First-principles data

an unsupported (110) nanosheet comprising 6 cationic layers of t-Hf$_{0.5}$Zr$_{0.5}$O$_2$ (P42/nmc) (indexed using lattice parameters 3.6, 3.6 and 5.2 Å, Hf planes alternating with Zr planes, 1 exchange(s) of type O → 2 Cl per 26 Å² on each of the two surfaces) was studied in LDA on r2SCAN+rVV10 geometries (remark: not checked against measurements; the film left that phase as it relaxed, and what it became depends on the search; the bare film is only metastable), where its ΔE per O → 2 Cl exchange vs. the bare slab (HCl in, H$_2$O out, negative if favorable) equals -2.305 eV.
an unsupported (112) nanosheet comprising 8 cationic layers of t-ZrO$_2$ (P42/nmc) (Miller indices referred to a 3.6 × 3.6 × 5.2 Å cell, 1 HF adsorbed per 37 Å² surface cell on each side) was studied in r2SCAN on r2SCAN+rVV10 geometries (remark: not checked against measurements; the bare film is only metastable; it may have no barrier to the lower form; only metastable), where its energy of adsorption on the initially bare film, per HF (negative when energetically favoured) equals -2.754 eV.
a free-standing (101) film of 8 cation layers cut from polar orthorhombic (Pca21) HfO2 (polar axis c, 1×2 cell, with 1 × (OH⁻ added on the positive face and H⁺ added on the negative face) per 73 Å² cell) was studied in one-shot HSE06 on r2SCAN+rVV10 orbitals and geometries (remark: not checked against measurements; includes the effect of the field from its faces' net charge; the bare film is only metastable), where its adsorption energy ΔE$_{ads}$ of H$_2$O on the bare slab, normalized per pair of surface charges added (negative if stabilizing) equals -3.574 eV.